formula & space group & case & functional & result \\
\hline
Zn2AuGaTe4 & I-42m & - & r²SCAN+rVV10 and r²SCAN & maximum thickness-shear-mode (TSM) coupling coefficient k² 0.0 %; maximum clamped-film piezoelectric constant e$_{31}$,f 0.07 C/m²; maximum piezoelectric energy-harvesting figure of merit (FOM) 0.05 GPa \\
LiFeGe$_2$O$_6$ & C2/c & at 300 K & r²SCAN+U & 50% thermal conductivity accumulation frequency at 100 nm grain size 81 cm-1; 90% thermal conductivity accumulation frequency at 100 nm grain size 203 cm-1 \\